Simulation summary

Compound	System	Theory	Remark	Result
amorphous Ga-Zn-O with Ga:Zn = 2:1	Zn atom (bonded to 4 O; 3.03 Å from the defect) at interstitial H (charge +1; as a hydroxyl; nearest metals Zn at 2.3 Å, Ga at 2.4 Å, Ga at 2.9 Å, Zn at 3.0 Å and Ga at 3.1 Å)	HSE06 on r2SCAN geometries	such values missed their lab check; a learned potential made the glass; includes a lasting rearrangement of the glass	⁶⁷Zn C_Q -26.6 MHz
zinc blende GaP	Cd_Ga-Cd_Ga, charge -1, spin 1/2, about C2v symmetry, nucleus: P with 3 Ga at 2.33 to 2.35 Å and 1 Cd at 2.53 Å, 3.92 Å from the atom with the most spin, mean of 2 alike	DFT-HSE06	the isotropic part lacks core polarization	³¹P HFC Axx (principal value of smallest magnitude) 27.4 MHz; ³¹P hyperfine parameter Ayy (principal value of intermediate magnitude) 28.7 MHz; strongest principal phosphorus-31 hyperfine coupling 173 MHz
Ir(MeCp)(cod) adsorbed on Ir(211) precovered with 5.5 H per nm²	1.82 nm² cell, cod: 1,5-cyclooctadiene	rev-vdW-DF2	this method missed its lab check on clean surfaces; an adsorbate's ring lies on the surface, and has nearly left its metal	E_ads (negative if bound) -3.09 eV
Si2Cl6* → SiCl2SiCl3* + Cl* on the Si-terminated Mo3Si(110) surface with 3.0 CO/nm² preadsorbed	supercell area of 1.35 nm²	harmonic transition-state theory on rev-vdW-DF2	this method missed its lab check on clean surfaces' barriers; DFT didn't follow the whole path; may be too fast, as any rise to the separated fragments isn't counted	log10 of the forward rate coefficient in s⁻¹ at 200 °C 11.1; log10 of the forward rate coefficient in s⁻¹ at 300 °C 11.2; log10 of the forward rate coefficient in s⁻¹ at 400 °C 11.3
hydroxylated α-Al2O3(0001), with 15.3 bridging OH per nm²	V atom (in Cl2OV; bonded to O and 2 Cl, and to 3 O of the surface) of the adsorbed product of the step O-H* + VOCl3 → O-VOCl2* + HCl, coverage 0.73 per nm²	PBEsol ΔSCF on r2SCAN+rVV10 geometries	its lab check passed, but had no case like this; its calibration, in a metal, may not carry over; the product may have lower forms; less sure, as electrons probably drifted into a level that the hole pulls down; less sure for a transition metal in a compound	BE(V 2p3/2) relative to E_vac of the surface prior to adsorption (single-line experimental calibration) 520.56 eV
cubic GaAs	Pt_i center, charge state +1, total spin 1/2, approximate point group C1	DD-PBE0 on HSE06 geometries	-	net unpaired spin on all arsenic atoms combined 0.71 electrons; net unpaired spin on all gallium atoms combined 0.14 electrons; net unpaired spin on all platinum atoms combined 0.14 electrons
gaseous ZnHEt	name: ethylhydridozinc	G0W0@ωB97X-D3(BJ)//ωB97X-D3(BJ)	not checked against measurements	binding energy of occupied level 2 counted down from the HOMO, degenerate levels counted once 11.8 eV; binding energy of occupied level 3 counted down from the HOMO, degenerate levels counted once 12.4 eV; binding energy of occupied level 4 counted down from the HOMO, degenerate levels counted once 12.7 eV; binding energy of occupied level 5 counted down from the HOMO, degenerate levels counted once 14.5 eV; binding energy of occupied level 6 counted down from the HOMO, degenerate levels counted once 15.0 eV; binding energy of occupied level 7 counted down from the HOMO, degenerate levels counted once 16.9 eV
In_S in free-standing monolayer 1T-HfS2	-	r2SCAN+rVV10 + spin-orbit coupling	such values missed their lab check	(+1/+2) level relative to the valence band maximum 0.85 eV; (+1/+2) level's depth below the conduction band minimum 0.72 eV; ε(+2/+1) − E_vac -5.79 eV